Crystal	Symmetry	Method	Energy of formation [eV per atom]
NiPd5As	P4/mmm	DFT (r2SCAN)	-0.19
La4BaS6	Cmcm, #63	r2SCAN+rVV10	-2.46
LaGeSi	Imma, #74	DFT (r2SCAN)	-0.72
PaLaBa2S6	P21/c, #14	r2SCAN+rVV10	-2.31
Sn2AlLa2	C2/m, #12	DFT (r2SCAN)	-0.75
PdNiNb	Cmcm, #63	DFT (r2SCAN)	-0.33
Ca3ZnAl3	C2/m	DFT (r2SCAN)	-0.27
In5Ag	P4/mmm, #123	DFT (r2SCAN)	0.00